α-cristobalite SiO2(101) with 4.9 single silanols per nm², reaction O-AlMe(OiPr)* + H → O-AlMe(OCMe2)* + H2 (hydrogen abstraction by a radical; following O-H* + AlMe2(OiPr) → O-AlMe(OiPr)* + CH4; the grafted Al is bonded to one O and one OH of the surface), 1.63 nm² cell
functional: transition-state theory on HSE06-D3(BJ)//r2SCAN+rVV10
remark: not checked against measurements
log rate (base 10, s⁻¹ per free site) with the gas at 1 Torr as the initial state, at 100 °C: 5.3
log rate (base 10, s⁻¹ per free site) with the gas at 1 Torr as the initial state, at 200 °C: 5.3
log rate (base 10, s⁻¹ per free site) with the gas at 1 Torr as the initial state, at 300 °C: 5.3
log rate (base 10, s⁻¹ per free site) with the gas at 1 Torr as the initial state, at 400 °C: 5.4

(2×1) Si(100) with H on every dimer atom, one each, etch step (*Si)2(*SiH)SiF + H2O(g) → (*Si)2SiF(OH) + *SiH2 (H2O breaking the Si-Si dimer bond), 1.18 nm² cell
functional: transition-state theory on HSE06-D3(BJ)//r2SCAN+rVV10
remark: r2SCAN+rVV10 missed its lab check on barriers
lg(r/s⁻¹) per free surface site at 25 °C, starting from the gas at a pressure of 1 Torr: -12.2
lg(r/s⁻¹) per free surface site at 250 °C, starting from the gas at a pressure of 1 Torr: -6.0
lg(r/s⁻¹) per free surface site at 600 °C, starting from the gas at a pressure of 1 Torr: -2.5
log10 of the rate constant (s⁻¹) from the adsorbed state at 25 °C: -6.0
log10 of the rate constant (s⁻¹) from the adsorbed state at 250 °C: 1.5

otherwise H-covered Si(001)-2×1, reaction Ge2H6(g) → GeH3* + GeH3* (dissociative adsorption; GeH3 goes to the Ge atom and GeH3 to the Si atom) at neighbouring atoms of two dimers in one row (bare Si and bare Ge), 2.36 nm² cell
functional: transition-state theory on RPBE//r2SCAN+rVV10
remark: r2SCAN+rVV10 missed its lab check on barriers
log rate (base 10, s⁻¹ per free site) with the gas at 1 Torr as the initial state, at 400 °C: -4.5
log rate (base 10, s⁻¹ per free site) with the gas at 1 Torr as the initial state, at 600 °C: -3.1
log rate (base 10, s⁻¹ per free site) with the gas at 1 Torr as the initial state, at 800 °C: -2.1
log rate (base 10, s⁻¹ per free site) with the gas at 1 Torr as the initial state, at 1000 °C: -1.5

Cl-covered Ge(001)-2×1, reaction GeH2(g) + Cl* → GeH2Cl* (insertion in a surface bond) at a surface Ge atom, 2.56 nm² cell
functional: transition-state theory on RPBE//r2SCAN+rVV10
remark: not checked against measurements; a barrierless path may exist; a lower path may exist
log rate (base 10, s⁻¹ per free site) with the gas at 1 Torr as the initial state, at 300 °C: -0.5
log rate (base 10, s⁻¹ per free site) with the gas at 1 Torr as the initial state, at 400 °C: -0.1
log rate (base 10, s⁻¹ per free site) with the gas at 1 Torr as the initial state, at 500 °C: 0.1